Calculations on the (110) B2 AlRu surface (10.5 Å thick layer) with r²SCAN yield an E_vac − EF of 4.77 eV. Calculations on the (100) surface of Hf5C2N3 (R-3m) (11.2 Å film) with r²SCAN yield an E_vac − EF of 4.83 eV. With r²SCAN, we obtain for the (110) L10 FeNi surface (3.5 Å thick layer) an E_vac − EF of 4.58 eV. With LDA, we obtain for the (001) surface of B20 CoSi (P213) (8.9 Å film) an E_vac − EF of 4.75 eV. When CoSi (P213) is measured, the work function is 4.87 eV (polycrystal).